DFT results

[r2SCAN] orthorhombic Fe2PtAu3Ir2 (space group Pmmm, orthorhombic), -0.8% biaxial strain in the (010) plane: electronic density of states near the Fermi level (within about 0.2 eV) = 0.690 states/eV per atom, spin polarization around the Fermi energy = -52.03 %, highest spin magnetic moment among all atomic sites = 3.428 μB
[r2SCAN] orthorhombic ZrTa2C (space group Cmmm, orthorhombic): electronic density of states near the Fermi level (within about 0.2 eV) = 0.527 states/eV per atom, average electron speed at the Fermi level = 3.911 10⁵ m/s
[r2SCAN] tetragonal CaLaIr4As4 (space group P4/mmm, tetragonal), +4.5% biaxial strain in the (001) plane (remark: doubtful): electronic density of states near the Fermi level (within about 0.2 eV) = 0.726 states/eV per atom
[BEEF-vdW] Co5Si (space group Cmmm): electronic density of states near the Fermi level (within about 0.2 eV) = 1.206 states/eV per atom, spin polarization around the Fermi energy = -62.60 %, highest spin magnetic moment among all atomic sites = 1.463 μB